Simulation summary

According to r2SCAN+rVV10, SnHgTl₂Se₄ (space group I4̄2m) has a V/N of 28 Å^3/atom.
According to r2SCAN, ZnTi₃ (space group Pm3̄m) has a V/N of 16 Å^3/atom.